First-principles data

| Formula | Method | Remark | Harmonic heat capacity (100 K) [J/(g K)] | Harmonic heat capacity (150 K) [J/(g K)] | Harmonic heat capacity (200 K) [J/(g K)] | Harmonic heat capacity (250 K) [J/(g K)] | Harmonic heat capacity (300 K) [J/(g K)] | Harmonic heat capacity (400 K) [J/(g K)] |
|---|---|---|---|---|---|---|---|---|
| a-Ti<sub>0.45</sub>Zn<sub>0.31</sub>Ba<sub>0.15</sub>Ta<sub>0.09</sub>O<sub>x</sub> | r2SCAN+rVV10 | a learned potential made the glass | 0.207 | 0.303 | 0.376 | 0.431 | 0.471 | 0.522 |